DFT results

crystal  space group  case  theory  remark  result
ZnInGaO₄  R3m, #160  Be_In  r2SCAN meta-GGA  -  Q_Bader(Be), q = +3 1.76 e; Q_Bader(Be), q = +2 1.76 e; Q_Bader(Be), q = +1 1.77 e; Q_Bader(Be), q = -1 1.77 e
bixbyite Y₂O₃  -  Be_Y, 8a site, CN = 6 (O), d_avg = 2.28 Å  r2SCAN meta-GGA  this charge state isn't settled  Q_Bader(Be), q = +3 1.76 e; Q_Bader(Be), q = +2 1.76 e; Q_Bader(Be), q = -1 1.75 e
2H-MoS₂  P6₃/mmc, #194  Be_Mo  r2SCAN+rVV10  -  Q_Bader(Be), q = 0 1.67 e; Q_Bader(Be), q = -1 1.67 e; Q_Bader(Be), q = -2 1.67 e
mixed-dimer (2×4) reconstruction of clean InP(001)  -  neutral Be atom on In's site, 2.77 nm² supercell  r2SCAN+rVV10  includes a rearrangement of the surface  Bader charge of the Be atom (in the second atomic layer (a fourfold site next to one cation)) 1.60 e
periclase (MgO)  -  Be_Mg  r2SCAN meta-GGA  -  Q_Bader(Be), q = 0 1.77 e
Si-I  -  Be_Si  r2SCAN meta-GGA  may be far off, from a poor partition  Q_Bader(Be), q = -1 1.46 e; Q_Bader(Be), q = -2 1.47 e
AlSb  F-43m  Be on Al's site  r2SCAN+rVV10  -  Q_Bader(Be), q = -1 1.48 e